Q: What does r2SCAN with HSE06 band edges give for Mo_Dy in MoDyO4Cl [C2/m, monoclinic] (in the growth that favours it most)?
A: The defect formation energy at the valence band maximum (q = -3) is 13.81 eV.

Task: estimate the r2SCAN+rVV10 with HSE06 band edges result for Al_Ga in AlGaBaTe4 [P4/nbm, tetragonal] (in the growth that favours it most).
Answer: defect formation energy at the valence band maximum (q = 0) 0.00 eV

Task: estimate the r2SCAN with HSE06 band edges result for Mg on Cu's site in AgCuGeSe3 [Cc] (in the growth that favours it most) (remark: further charges may be stable).
Answer: defect formation energy at the valence band maximum (q = +1) 0.06 eV

Task: estimate the r2SCAN with HSE06 band edges result for F on O's site in Sr(OH)2 [Pnma] (site 4c at 0.39 0.25 0.35, in the growth that favours it most).
Answer: defect formation energy at the valence band maximum (q = +1) -2.27 eV and defect formation energy at the valence band maximum (q = -1) 5.93 eV

Task: estimate the r2SCAN+rVV10 with HSE06 band edges result for V_As in Cd2GeSiAs4 [I-4, tetragonal] (in the growth that favours it most).
Answer: defect formation energy at the valence band maximum (q = -3) 5.04 eV

Task: estimate the r2SCAN with HSE06 band edges result for O_Se in Ag5PO4Se [P4/nmm, tetragonal] (in the growth that favours it most).
Answer: defect formation energy at the valence band maximum (q = 0) 1.68 eV, defect formation energy at the valence band maximum (q = -1) 2.91 eV and defect formation energy at the valence band maximum (q = -2) 4.54 eV

Task: estimate the r2SCAN+rVV10 with HSE06 band edges result for Se_i in In3AsSe6 [P-1, triclinic] (in the growth that favours it most).
Answer: defect formation energy at the valence band maximum (q = +4) 1.16 eV, defect formation energy at the valence band maximum (q = +3) 0.54 eV, defect formation energy at the valence band maximum (q = +2) 0.22 eV, defect formation energy at the valence band maximum (q = +1) 0.96 eV, defect formation energy at the valence band maximum (q = 0) 0.83 eV and defect formation energy at the valence band maximum (q = -1) 2.38 eV

Q: What does r2SCAN with HSE06 band edges give for Ca_Sc in double perovskite ScCa2SbO6 (in the growth that favours it most)?
A: The defect formation energy at the valence band maximum (q = +1) is 1.57 eV, the defect formation energy at the valence band maximum (q = 0) is 1.60 eV and the defect formation energy at the valence band maximum (q = -1) is 2.67 eV.

Q: What does r2SCAN with HSE06 band edges give for Br_S in TaKS5 [P21/c, monoclinic] (site 4e at 0.45 0.08 0.05, in the growth that favours it most)?
A: The defect formation energy at the valence band maximum (q = +1) is 0.09 eV, the defect formation energy at the valence band maximum (q = 0) is 1.38 eV and the defect formation energy at the valence band maximum (q = -1) is 2.90 eV.

Q: What does r2SCAN with HSE06 band edges give for Ga vacancy in Zr2Pt2GaSb [I-42d] (in the growth that favours it most) (remark: further charges may be stable)?
A: The defect formation energy at the valence band maximum (q = 0) is 2.91 eV, the defect formation energy at the valence band maximum (q = -2) is 4.64 eV and the defect formation energy at the valence band maximum (q = -3) is 5.72 eV.

Q: What does r2SCAN+rVV10 with HSE06 band edges give for Nb vacancy in Au3NbTe4 [P-43m] (in the growth that favours it most) (remark: further charges may be stable)?
A: The defect formation energy at the valence band maximum (q = +1) is 2.17 eV, the defect formation energy at the valence band maximum (q = 0) is 2.52 eV, the defect formation energy at the valence band maximum (q = -1) is 2.78 eV, the defect formation energy at the valence band maximum (q = -2) is 3.35 eV, the defect formation energy at the valence band maximum (q = -3) is 4.12 eV and the defect formation energy at the valence band maximum (q = -4) is 5.30 eV.

Q: What does r2SCAN+rVV10 with HSE06 band edges give for Te vacancy in Ag2HgGeTeSe3 [Cm] (in the growth that favours it most) (remark: further charges may be stable)?
A: The defect formation energy at the valence band maximum (q = 0) is 1.22 eV.